Calculated properties

At the r2SCAN on r2SCAN+rVV10 geometries level, a surface O atom (bonded to Si, and to Sb of the adsorbate; 0.1 Å below the adsorbate-free surface's top heavy atom) beside reacted Sb(NMe2)3 (turned into C6H19N3Sb (with H from the slab, on O)) on α-cristobalite SiO2(101) with 4.9 single silanols per nm² (coverage 0.61 per nm²) (remark: other products may be lower) shows an O Bader charge (ground state) of -1.52 e. According to r2SCAN on r2SCAN+rVV10 geometries, an O atom (bonded to C; O-C 1.14 Å) of intact adsorbed W(CO)6 on bare TiSi2 (001) substrate (C54 phase) (surface concentration Γ = 0.64 nm⁻²) (remark: the thin slab distorts; the surface is metastable, as it has a lower form; at best metastable, as a reacted form is lower) has an O Bader charge (ground state) of -1.12 e. At the r²SCAN level, interstitial O in baddeleyite (ZrO2) (charge 0, on the O site with 3 Zr at 2.05 to 2.16 Å, atom: O with 1 O at 1.48 Å and 3 Zr at 2.20 to 2.39 Å, part of the defect) shows a net Bader charge on O in the ground state of -0.70 e. At the r²SCAN level, a N dopant on an O site neighboring a C dopant on an Al site in alpha-Al2O3 (in the q = 0 charge state) shows an O Bader charge (one atom, 2.9 Å from the defect center) of -1.68 e, a mean Bader charge on 2 O atoms at 3.2 Å from the defect centre of -1.67 e, a mean Bader charge on 2 O atoms at 3.3 Å from the defect centre of -1.66 e, an Al Bader charge (one atom, 3.5 Å from the defect center) of 2.52 e, an Al Bader charge (one atom, 3.8 Å from the defect center) of 2.51 e and an Al Bader charge (one atom, 4.2 Å from the defect center) of 2.51 e. According to r²SCAN, N on C's site next to interstitial O in 4H-SiC (space group P63mc) (4H polytype, charge +1, on the C site with 4 Si at 1.88 to 1.90 Å, atom: O with 1 C at 1.42 Å and 1 Si at 1.59 Å, part of the defect) has a net Bader charge on O in the ground state of -1.46 e. According to r²SCAN, an extra O atom in amorphous W2N (in one cell, at the most stable site, with nearby atoms W 2.00, W 2.06, W 2.10, W 2.11 Å away) (remark: a learned potential made the glass) has a Bader charge on O of -1.24 e, an approximate partial molar volume of oxygen (per atom) of 4.1 Å³ and a max. displacement u_max of the host atoms (reached by W) of 0.32 Å. At the r²SCAN level, one O atom captured by the Al monovacancy in NiAl (space group #221) (4 Al and 1 Ni around O, with one Ni hop giving V_Ni + Ni_Al) shows a Bader charge on O of -1.71 e and a Bader atomic volume of oxygen of 11.5 Å³. According to r2SCAN on r2SCAN+rVV10 geometries, a surface O atom (bonded to H and 2 Hf, and to Hf of the adsorbate; donating an H bond to O; 2.6 Å below the adsorbate-free surface's top heavy atom) beside intact adsorbed Hf(OMe)4 on non-crystalline HfO2 carrying 6.7 OH per nm² of surface (surface concentration Γ = 0.84 nm⁻²) (remark: one small patch, and a learned potential made the glass) has an O Bader charge (ground state) of -1.35 e and a final-state Bader charge of O, including the core-hole charge of -0.82 e. At the r2SCAN on r2SCAN+rVV10 geometries level, an O atom (in CO; bonded to C, and to 2 Mo of the surface) of the adsorbed product of the step Ru(dmbd)(CO)3 → Ru(dmbd)(CO)2* + CO* (dmbd = 2,3-dimethylbutadiene) on bare Mo(110) surface (surface concentration Γ = 0.89 nm⁻²) (remark: the product may have lower forms) shows an O Bader charge (ground state) of -1.20 e, a final-state Bader charge of O, including the core-hole charge of -0.79 e and a change in adsorbate Bader electron population from the ground state to the core-hole state (overestimates electron transfer) of 0.87. According to r²SCAN, interstitial F neighboring interstitial F in InGaZnO4 (space group #10) (Ga and Zn ordered in rows, charge 0, on the O site with 2 Ga at 1.89 to 1.90 Å and 2 Zn at 1.99 to 2.34 Å, atom: O with 1 O at 1.47 Å, 1 Ga at 1.94 Å and 1 Zn at 1.95 Å, part of the defect) has a net Bader charge on O in the ground state of -0.69 e. At the r²SCAN level, an O atom (bonded to 3 Ti at 1.99 to 2.13 Å and 1 Zr at 2.03 Å; 1.1 Å outside the electrode's outer plane that the polarization points towards) in a stack of TiN(111)/o-Hf0.5Zr0.5O2/TiN(111) capacitor (remark: one small model of the interface; the stack's own moments are left out) shows an O Bader charge (ground state) of -1.39 e. At the r2SCAN on r2SCAN+rVV10 geometries level, an O atom (bonded to C, and to Si of the surface) of intact adsorbed CO2 on bare (100)-oriented silicon surface with asymmetric dimers in a primitive (2×2) pattern (surface concentration Γ = 0.85 nm⁻²) shows an O Bader charge (ground state) of -1.31 e, a final-state Bader charge of O, including the core-hole charge of -0.79 e and a change in adsorbate Bader electron population from the ground state to the core-hole state (overestimates electron transfer) of 0.40. According to r²SCAN, a zirconium–oxygen divacancy in HfZrO4 (space group #7) (polar orthorhombic phase, alternating Hf/Zr (001) layers, charge state -2, O site coordinated by 2 Zr (2.04–2.16 Å) and 1 Hf (2.13 Å)) has an O Bader charge (one atom, 2.3 Å from the defect center) of -1.25 e, an O Bader charge (one atom, 2.6 Å from the defect center) of -1.27 e, a Bader charge of one O atom 2.8 Å from the defect center (lower value of the 2 types at that distance) of -1.32 e, an average Bader charge of 2 O atoms 2.8 Å from the defect center (higher-valued of 2 types at that distance) of -1.25 e, an O Bader charge (one atom, 3.0 Å from the defect center) of -1.33 e and a Hf Bader charge (one atom, 3.0 Å from the defect center) of 2.61 e. At the r2SCAN on r2SCAN+rVV10 geometries level, a surface O atom (bonded to Ru, and to Si of the adsorbate; 0.8 Å above the adsorbate-free surface's top heavy atom) beside reacted SiH2(NMe2)2 (split into C4H12N2Si (on O and Ru) and 2 × H (on Ru)) on Ru(0001), with a quarter layer of O in hcp hollows (2×2) (coverage 0.99 per nm²) (remark: other products may be lower) shows an O Bader charge (ground state) of -1.32 e and a final-state Bader charge of O, including the core-hole charge of -0.85 e. According to r²SCAN, interstitial H neighboring a La vacancy in hexagonal La2O3 (charge -2, atom: O with 3 La at 2.29 to 2.33 Å, 2.5 Å from the defect) has a net Bader charge on O in the ground state of -1.34 e and a change in O Bader charge relative to the perfect crystal of 0.02 e. According to r2SCAN on r2SCAN+rVV10 geometries, a surface O atom (bonded to Al, and to Si of the adsorbate; level with the adsorbate-free surface's top heavy atom) beside the adsorbed product of the step O-H* + SiMe3(NMe2) → O-SiMe3* + HNMe2 on AlN(10-10) with one OH adsorbed at each top-layer Al site and one H at each top-layer N site (surface concentration Γ = 1.08 nm⁻²) (remark: the surface is metastable, as it has a lower form; the product may have lower forms) has an O Bader charge (ground state) of -1.64 e and a final-state Bader charge of O, including the core-hole charge of -0.92 e.